## hcp Pd, (10-10) facet, 14.1-Å-thick slab
PBEsol results
surface formation energy: 1.68 J m⁻²
experimental value: Pd (fcc, Fm-3m): mean surface energy = 2.1 J/m²

## Li2TiO3 [Immm], (010) surface, 5.9 Å film
MACE-MPA-0 (machine-learned potential) results
surface formation energy: 0.84 J m⁻²

## Ga2NP [P3m1, trigonal], (11-20) facet, 3.5-Å-thick slab
PBE results
remark: doubtful: it includes the strain energy of another functional's geometry
surface formation energy: 0.40 J m⁻²

## In2Ga3As4Sb [R3m, rhombohedral], (11-20) facet, 8.4-Å-thick slab
PET-OMAD-S (machine-learned potential) results
surface formation energy: 0.51 J m⁻²

## MgZnSSe [R3m, rhombohedral], (11-20) facet, 10.0-Å-thick slab
PBE+D3(BJ) results
remark: doubtful: it includes the strain energy of another functional's geometry
surface formation energy: 0.68 J m⁻²

## Ga2Al2Sb3As [R3m, rhombohedral], (11-20) facet, 4.3-Å-thick slab
PET-OMAD-S (machine-learned potential) results
surface formation energy: 0.50 J m⁻²

## NaAlGe [P4/nmm, tetragonal], (100) facet, 8.4-Å-thick slab
RPBE results
remark: doubtful: it includes the strain energy of another functional's geometry
surface formation energy: 0.47 J m⁻²

## Ag2CuSn [Pmn21, orthorhombic], (100) facet, 6.9-Å-thick slab
SevenNet-0 (machine-learned potential) results
surface formation energy: 0.61 J m⁻²

## InGaAlAs3 [P3m1, trigonal], (11-20) facet, 8.3-Å-thick slab
LDA results
remark: doubtful: it includes the strain energy of another functional's geometry
surface formation energy: 0.75 J m⁻²

## AlCu [C2/m, monoclinic], (100) facet, 3.8-Å-thick slab
PBEsol results
surface formation energy: 1.43 J m⁻²

## AlB2 [P6/mmm], (11-20) surface, 6.0 Å film
PBE results
surface formation energy: 2.16 J m⁻²

## ZrTi2N2O [I4mm, tetragonal], (110) facet, 8.7-Å-thick slab
PBE+U results
remark: doubtful: it includes the strain energy of another functional's geometry
surface formation energy: 0.95 J m⁻²